First-principles data

At the DFT-LDA level, Na<sub>2</sub>CdGeSe<sub>3</sub>S (space group Cm) (remark: doubtful: it includes the strain energy of another functional's geometry) shows a mixing enthalpy with respect to I-42m Na<sub>2</sub>CdGeSe<sub>4</sub> and I-42m Na<sub>2</sub>CdGeS<sub>4</sub> of 2.860 meV per atom.